## V3W5 (space group P4/mmm), (110) surface, 8.7 Å film
HSE06 results
calculated energy gap: 0.00 eV

## FrNa₂Bi, (010) thin film, ≈8-Å-thick layer with the outermost Na substituted by K, indices in the ordered crystal's lattice basis
PBEsol results
avg. NN distance rNN: 3.479 Å
geometric thickness (center to center of the outermost atoms): 7.640 Å
shortest interatomic distance between a substituted site and the remainder of the film: 3.469 Å